compound; space group; method; conduction-band density of states effective mass [m0]; electron effective mass in the lightest direction [m0]; electron effective mass in the heaviest direction [m0]; energy of the next band above the CBM at the same k-point, relative to the CBM [eV]; hole density-of-states effective mass [m0]; smallest principal effective mass of holes [m0]
Sr₂PbWO₆; P2₁/c; DFT-r2SCAN; 0.60; 0.42; 0.92; 0.31; 1.36; 0.55